Calculated properties

compound  symmetry  functional  net magnetic moment μ [Bohr magnetons per atom]
triclinic Na3GdMn2O6  P-1  GGA-PBEsol  0.00
tetragonal KH2I2  P-4m2  r²SCAN  0.00
TlAgCd2Te3  R3m  r2SCAN+rVV10  0.00
tetragonal Tl3SnF5  I4  GGA-PBEsol  0.00